First-principles data

- clean TiN(100) surface with an adsorbed Ir_6 cluster, lowest-energy structure found, unreacted with the surface: PBEsol (remark: the same calculation in r2SCAN+rVV10 missed its lab check; a larger cell may hold a lower, longer shape) binding energy per atom against isolated adatoms (positive if bound) 1.28 eV, energy to detach one atom as an isolated adatom 1.32 eV, energy per atom relative to the bulk metal 1.80 eV, binding energy per atom against free atoms (positive if bound) 6.58 eV, energy to split into adsorbed clusters of 4 and 2 atoms 1.87 eV, energy to split into adsorbed clusters of 3 and 3 atoms 2.37 eV
- W_4/β-Si3N4(10-10), NH2 density 4.5 nm⁻², NH density 4.5 nm⁻², lowest-energy structure found, unreacted with the surface: r²SCAN+rVV10 (remark: this method missed its lab check; may include a change of the surface itself; rests on an intact structure that is metastable against reacting with the surface) binding energy per atom against isolated adatoms (positive if bound) 3.31 eV, energy to detach one atom as an isolated adatom 4.89 eV
- Ir5 cluster adsorbed on monolayer MoSe2, lowest-energy structure found, unreacted with the surface: rev-vdW-DF2 (remark: the same calculation in r2SCAN+rVV10 missed its lab check; rests on an intact structure that is metastable against reacting with the surface) binding energy per atom against isolated adatoms (positive if bound) 1.63 eV, energy to detach one atom as an isolated adatom 2.77 eV, energy to split into adsorbed clusters of 3 and 2 atoms 4.13 eV
- clean RuAl(110) surface with an adsorbed Ru_4 cluster, lowest-energy structure found, unreacted with the surface: r²SCAN+rVV10 (remark: this method missed its lab check; the program warned about an electronic state; the slab's magnetism may be an artefact) binding energy per atom against isolated adatoms (positive if bound) 0.47 eV, energy to detach one atom as an isolated adatom 1.22 eV, energy per atom relative to the bulk metal 1.11 eV, binding energy per atom against free atoms (positive if bound) 5.56 eV, energy to split into adsorbed clusters of 2 and 2 atoms 1.18 eV
- a 5-atom Ir cluster on bare β-Mo2N(001), lowest form found, unreacted with the surface: RPBE (remark: the same calculation in r2SCAN+rVV10 missed its lab check; rests on an intact structure that is metastable against reacting with the surface) binding energy per atom against isolated adatoms (positive if bound) 0.01 eV, energy to detach one atom as an isolated adatom 0.31 eV, energy per atom relative to the bulk metal 0.86 eV, binding energy per atom against free atoms (positive if bound) 5.67 eV, energy to split into adsorbed clusters of 3 and 2 atoms 1.35 eV
- adsorbed Rh4 cluster on otherwise adsorbate-free wurtzite ZnO(10-10), lowest-energy structure found, unreacted with the surface: HSE06+D3(BJ)//r²SCAN+rVV10 (remark: the same calculation in r2SCAN+rVV10 missed its lab check; its magnetic state differs between methods) binding energy per atom against isolated adatoms (positive if bound) 1.08 eV, binding energy per atom against free atoms (positive if bound) 3.07 eV
- 4-atom Ru nucleus on a Mo(110) substrate, lowest-energy structure found, unreacted with the surface: PBEsol (remark: the same calculation in r2SCAN+rVV10 missed its lab check) binding energy per atom against isolated adatoms (positive if bound) 0.12 eV, energy to detach one atom as an isolated adatom 0.23 eV, energy per atom relative to the bulk metal 0.44 eV, binding energy per atom against free atoms (positive if bound) 7.32 eV, energy to split into adsorbed clusters of 2 and 2 atoms 0.43 eV
- a 2-atom Al cluster on graphene, lowest form found, unreacted with the surface: PBEsol (remark: the same calculation in r2SCAN+rVV10 missed its lab check) binding energy per atom against isolated adatoms (positive if bound) 0.03 eV, energy to detach one atom as an isolated adatom 0.07 eV, energy per atom relative to the bulk metal 2.51 eV, binding energy per atom against free atoms (positive if bound) 1.30 eV
- 2-atom Ta cluster on bare θ-TaN(0001), ending in Ta, lowest-energy structure found, unreacted with the surface: RPBE (remark: the same calculation in r2SCAN+rVV10 missed its lab check) binding energy per atom against isolated adatoms (positive if bound) 0.44 eV, energy to detach one atom as an isolated adatom 0.87 eV, energy per atom relative to the bulk metal 0.86 eV, binding energy per atom against free atoms (positive if bound) 6.62 eV
- Sn_6 cluster on Si(111):H with each top-layer Si atom bonded to one H, lowest-energy structure found, unreacted with the surface: HSE06+D3(BJ)//r²SCAN+rVV10 (remark: the same calculation in r2SCAN+rVV10 missed its lab check) binding energy per atom against isolated adatoms (positive if bound) 1.85 eV, binding energy per atom against free atoms (positive if bound) 2.78 eV
- 3-atom W cluster on bare WC(0001), ending in W, lowest-energy structure found, unreacted with the surface: PBEsol (remark: the same calculation in r2SCAN+rVV10 missed its lab check) binding energy per atom against isolated adatoms (positive if bound) 0.44 eV, energy to detach one atom as an isolated adatom 0.83 eV, energy per atom relative to the bulk metal 1.77 eV, binding energy per atom against free atoms (positive if bound) 7.37 eV
- Co5 cluster adsorbed on monolayer WS2, lowest-energy structure found, unreacted with the surface: r²SCAN+rVV10 (remark: this method missed its lab check) binding energy per atom against isolated adatoms (positive if bound) 0.64 eV, energy to detach one atom as an isolated adatom 0.75 eV, binding energy per atom against free atoms (positive if bound) 2.79 eV
- a 3-atom W cluster on α-cristobalite SiO2(101) with 4.9 single silanols per nm², lowest form found, unreacted with the surface: r²SCAN+rVV10 (remark: this method missed its lab check; rests on an intact structure that is metastable against reacting with the surface) binding energy per atom against isolated adatoms (positive if bound) 3.07 eV, energy per atom relative to the bulk metal 5.05 eV, binding energy per atom against free atoms (positive if bound) 3.31 eV
- clean MgO(100) surface with an adsorbed Ni_5 cluster, lowest-energy structure found, unreacted with the surface: PBEsol (remark: the same calculation in r2SCAN+rVV10 missed its lab check) binding energy per atom against isolated adatoms (positive if bound) 1.47 eV, energy to detach one atom as an isolated adatom 2.64 eV, energy per atom relative to the bulk metal 1.90 eV, binding energy per atom against free atoms (positive if bound) 3.56 eV, energy to split into adsorbed clusters of 3 and 2 atoms 2.96 eV
- cluster of 6 Ni atoms on a 1L h-BN sheet, lowest-energy structure found, unreacted with the surface: PBEsol (remark: the same calculation in r2SCAN+rVV10 missed its lab check; the program warned about an electronic state; a cluster changed between flat and heaped in this method; the flat form isn't level) binding energy per atom against isolated adatoms (positive if bound) 1.73 eV, energy to detach one atom as an isolated adatom 2.23 eV, energy per atom relative to the bulk metal 2.20 eV, binding energy per atom against free atoms (positive if bound) 3.25 eV, energy to split into adsorbed clusters of 4 and 2 atoms 2.88 eV, energy to split into adsorbed clusters of 3 and 3 atoms 3.14 eV
- a 4-atom Au cluster on bare TaC(100), lowest form found, unreacted with the surface: RPBE (remark: the same calculation in r2SCAN+rVV10 missed its lab check; a larger cell may hold a lower, longer shape) binding energy per atom against isolated adatoms (positive if bound) 0.16 eV, energy to detach one atom as an isolated adatom 0.52 eV, energy per atom relative to the bulk metal 0.23 eV, binding energy per atom against free atoms (positive if bound) 2.23 eV, energy to split into adsorbed clusters of 2 and 2 atoms 0.48 eV
- a 2-atom Al cluster on bare α-Al2O3(0001), lowest form found, unreacted with the surface: rev-vdW-DF2 (remark: the same calculation in r2SCAN+rVV10 missed its lab check) binding energy per atom against isolated adatoms (positive if bound) -0.01 eV, energy to detach one atom as an isolated adatom -0.02 eV, energy per atom relative to the bulk metal 0.73 eV, binding energy per atom against free atoms (positive if bound) 2.61 eV
- a 2-atom Au cluster on bare monoclinic HfO2(-111), lowest form found, unreacted with the surface: rev-vdW-DF2 (remark: the same calculation in r2SCAN+rVV10 missed its lab check) binding energy per atom against isolated adatoms (positive if bound) 1.10 eV, energy to detach one atom as an isolated adatom 2.20 eV, energy per atom relative to the bulk metal 1.13 eV, binding energy per atom against free atoms (positive if bound) 2.24 eV
- Ir6 cluster adsorbed on monolayer MoTe2, lowest-energy structure found, unreacted with the surface: PBEsol (remark: the same calculation in r2SCAN+rVV10 missed its lab check; rests on an intact structure that is metastable against reacting with the surface) binding energy per atom against isolated adatoms (positive if bound) 1.39 eV, energy to detach one atom as an isolated adatom 1.80 eV, energy per atom relative to the bulk metal 2.73 eV, binding energy per atom against free atoms (positive if bound) 5.65 eV, energy to split into adsorbed clusters of 4 and 2 atoms 3.11 eV, energy to split into adsorbed clusters of 3 and 3 atoms 3.46 eV
- adsorbed W 3-mer on O-modified Ru(0001) (2×2 adlayer, θ = 1/4, hcp threefold sites), minimum-energy geometry found, adsorbate–surface reaction allowed: r²SCAN+rVV10 (remark: this method missed its lab check; it reacts with the surface, and a lower structure may well be missing; the slab's magnetism may be an artefact) binding energy per atom against isolated adatoms (positive if bound) 1.01 eV, energy per atom relative to the bulk metal -0.27 eV, binding energy per atom against free atoms (positive if bound) 8.62 eV
- clean AlN(10-10) surface with an adsorbed Zn_3 cluster, lowest-energy structure found, unreacted with the surface: rev-vdW-DF2 (remark: the same calculation in r2SCAN+rVV10 missed its lab check; the flat form isn't level) binding energy per atom against isolated adatoms (positive if bound) 0.03 eV, energy to detach one atom as an isolated adatom 0.12 eV, energy per atom relative to the bulk metal 0.33 eV, binding energy per atom against free atoms (positive if bound) 0.78 eV
- In2 cluster adsorbed on monolayer WSe2, lowest-energy structure found, unreacted with the surface: rev-vdW-DF2 (remark: the same calculation in r2SCAN+rVV10 missed its lab check) binding energy per atom against isolated adatoms (positive if bound) 0.24 eV, energy to detach one atom as an isolated adatom 0.48 eV, binding energy per atom against free atoms (positive if bound) 1.18 eV
- Pt4 cluster adsorbed on monolayer MoS2, lowest-energy structure found, unreacted with the surface: PBEsol (remark: the same calculation in r2SCAN+rVV10 missed its lab check) binding energy per atom against isolated adatoms (positive if bound) 0.71 eV, energy to detach one atom as an isolated adatom 1.69 eV, energy per atom relative to the bulk metal 2.10 eV, energy to split into adsorbed clusters of 2 and 2 atoms 2.19 eV
- 5-atom Mo nucleus on a Co(0001) substrate, lowest-energy structure found, unreacted with the surface: r²SCAN+rVV10 (remark: this method missed its lab check; rests on an intact structure that is metastable against reacting with the surface) binding energy per atom against isolated adatoms (positive if bound) 1.07 eV, energy to detach one atom as an isolated adatom 0.87 eV, energy per atom relative to the bulk metal 1.53 eV, binding energy per atom against free atoms (positive if bound) 4.45 eV, energy to split into adsorbed clusters of 3 and 2 atoms 1.17 eV
- clean GaAs(110) surface with an adsorbed Ag_5 cluster, lowest-energy structure found, unreacted with the surface: r²SCAN+rVV10 (remark: this method missed its lab check; the flat form isn't level) binding energy per atom against isolated adatoms (positive if bound) 0.50 eV, energy to detach one atom as an isolated adatom 0.38 eV, energy per atom relative to the bulk metal 0.80 eV, binding energy per atom against free atoms (positive if bound) 2.37 eV, energy to split into adsorbed clusters of 3 and 2 atoms 0.25 eV
- cluster of 2 Ru atoms on adsorbate-free Ge(100) in the p(2×2) buckled-dimer reconstruction, minimum-energy geometry found, adsorbate–surface reaction allowed: rev-vdW-DF2 (remark: the same calculation in r2SCAN+rVV10 missed its lab check; an atom lies within the surface; includes the cost of raising sunken adatoms to the surface; it reacts with the surface, and a lower structure may well be missing) binding energy per atom against isolated adatoms (positive if bound) 0.93 eV
- a 5-atom Ni cluster on Cu(100), lowest form found, unreacted with the surface: r²SCAN+rVV10 (remark: this method missed its lab check) binding energy per atom against isolated adatoms (positive if bound) 0.59 eV, energy per atom relative to the bulk metal 0.84 eV, binding energy per atom against free atoms (positive if bound) 4.01 eV, energy to split into adsorbed clusters of 3 and 2 atoms 1.05 eV
- 4-atom Pt nucleus on a Ti(0001) substrate, lowest-energy structure found, unreacted with the surface: RPBE (remark: the same calculation in r2SCAN+rVV10 missed its lab check; a larger cell may hold a lower, longer shape; the slab's magnetism may be an artefact) binding energy per atom against isolated adatoms (positive if bound) -0.10 eV, energy to detach one atom as an isolated adatom -0.24 eV, energy per atom relative to the bulk metal -1.64 eV, binding energy per atom against free atoms (positive if bound) 6.47 eV, energy to split into adsorbed clusters of 2 and 2 atoms -0.18 eV
- a 3-atom Sb cluster on bare NiSi(010), in the setting Pnma, whose b is the shortest axis, lowest form found, including any reaction with the surface: RPBE (remark: the same calculation in r2SCAN+rVV10 missed its lab check; may include a change of the surface itself; it reacts with the surface, and a lower structure may well be missing; the thin slab distorts; the surface is metastable, as it has a lower form) binding energy per atom against isolated adatoms (positive if bound) -0.12 eV
- a 3-atom Ir cluster on Pt(111), lowest form found, unreacted with the surface: r²SCAN+rVV10 (remark: this method missed its lab check; includes a change of the slab's own moment; the program warned about an electronic state) binding energy per atom against isolated adatoms (positive if bound) 0.73 eV, energy to detach one atom as an isolated adatom 1.20 eV
- 2-atom Ni nucleus on a Rh(111) substrate, lowest-energy structure found, unreacted with the surface: PBEsol (remark: the same calculation in r2SCAN+rVV10 missed its lab check) binding energy per atom against isolated adatoms (positive if bound) 0.18 eV, energy to detach one atom as an isolated adatom 0.35 eV, energy per atom relative to the bulk metal 0.99 eV, binding energy per atom against free atoms (positive if bound) 4.47 eV
- 2-atom Ni nanocluster on a single-layer 1T-SnS2 nanosheet, minimum-energy geometry found, adsorbate–surface reaction allowed: rev-vdW-DF2 (remark: the same calculation in r2SCAN+rVV10 missed its lab check; an atom lies within the surface; it reacts with the surface, and a lower structure may well be missing) binding energy per atom against isolated adatoms (positive if bound) -0.19 eV, energy per atom relative to the bulk metal 0.41 eV